First-principles data

Task: estimate the r2SCAN+rVV10 result for the etch step (*Si)2(*SiH)Si• + CH2F2(g) → (*Si)2(*SiH)SiF + CH2F(g) (the dangling bond taking F from CH2F2) on Si(100)-(2×1), with one H on each dimer atom (1.18 nm² cell).
Answer: interatomic distance between the newly bonded Si and F atoms in the product 1.62 Å